hybrid DFT (HSE06) gives the (11-20) surface of BaAu6Ge (R-3m) (10.2 Å film) a work function of 4.42 eV.

DFT (r2SCAN) predicts that a neutral vacant Al site (next to 6 Al and 5 Pt) in Pt₄Cu₂Al₉ (P1̄) (vs. pure elements, 30 atoms/cell) has a defect formation energy of 2.38 eV.